With MACE-MPA-0 (machine-learned potential), we obtain for BiClO4PSb3 [Cm] (remark: doubtful: the cell and its end members may not have kept one structure) an energy of mixing from Bi4PO4Cl and Sb4PO4Cl in the C2/m structure of -18.06 meV/atom.